Simulation summary

Crystal & System & Theory & Remark & C_Q(¹⁷O) [MHz] & η (EFG) \\
\hline
low-density a-InGaZnO4 (ρ = 5.24 g/cm³) & O atom (bonded to 1 In, 1 Ga and 1 Zn; 3.02 Å from the defect) at an O vacancy holding one H (charge -1; as H on metal; the missing O was bonded to 1 Ga and 2 Zn; nearest metals Zn at 1.6 Å, Ga at 1.7 Å, Zn at 2.1 Å, Zn at 2.8 Å and Zn at 3.7 Å) & r²SCAN & such values missed their lab check; a learned potential made the glass; it may ionize in a larger cell; metals trap two of the electrons, and in HSE06 such forms are almost never as stable as charge +1 & 5.30 & 0.29 \\
amorphous multicomponent oxide with In, Ga and Zn cations in a mole ratio of 1:3:2 & O atom (bonded to 1 Ga and 2 Zn; 3.30 Å from the defect) at interstitial H (charge +1; as a hydroxyl; nearest metals Ga at 2.4 Å, In at 2.7 Å, In at 2.7 Å, Ga at 3.0 Å and Zn at 3.3 Å) & r²SCAN & such values missed their lab check; a learned potential made the glass & 5.28 & 0.79 \\
amorphous multicomponent oxide with In, Ga and Zn cations in a mole ratio of 2:1:1 & O atom (neighbours Ga at 2.03 Å (which has 5 O), In at 2.03 Å (4 O), In at 2.14 Å (5 O), In at 2.39 Å (7 O); 2.75 Å from the defect) at an O vacancy (charge +2; the missing O was bonded to 3 In and 1 Zn; nearest metals In at 2.4 Å, Zn at 2.5 Å, In at 2.6 Å, In at 2.6 Å and In at 3.4 Å) & r²SCAN & such values missed their lab check; a learned potential made the glass & 3.61 & 0.34 \\